formula; system; theory; remark; reactive adsorption energy E_ads vs. gas-phase adsorbate (more negative = stronger binding) [eV]
Me3Al adsorbed on Si(100)-(2×1) terminated by one F on each dimer atom; coverage 0.85 per nm², reacted: split into AlC2H6F (with F from the surface, on F) and CH3 (on Si), 1 Al-C bond opened; rev-vdW-DF2//r2SCAN+rVV10; "not checked against measurements; counts from the monomer, though the vapour can be largely dimers; other products may be lower"; -2.09
dried amorphous SiO2 with strained, exposed Si sites, 1.4 free OH/nm² and adsorbed HCOOH; coverage 0.69 per nm², reacted: split into CHO2 (on Si) and H (on O), 1 O-H bond opened; RPBE-D3//r2SCAN+rVV10; "the same calculation in r2SCAN+rVV10 missed its lab check; one small patch, and a learned potential made the glass; the surface is metastable, as it has a lower form; other products may be lower"; -2.45
ZnEt2 adsorbed on bare α-Al2O3(0001); coverage 0.73 per nm², reacted: split into ZnC2H5 (on O) and C2H5 (on Al), 1 Zn-C bond opened; rev-vdW-DF2//r2SCAN+rVV10; "not checked against measurements; other products may be lower"; -2.16